DFT results

r2SCAN+rVV10 run on Ru(0001)-(1×1)-H with H in fcc sites, reaction Ru(dmbd)(CO)3 → Ru(dmbd)(CO)2* + CO* (Ru(dmbd)(CO)3 = tricarbonyl(2,3-dimethylbutadiene)ruthenium), 1.01 nm² cell (remark: the saddle may be that of another motion) finished: Ru-C distance at the transition state (a bond that the reaction breaks) = 3.03 Å, lower bound on the transition state's imaginary frequency = 34 cm-1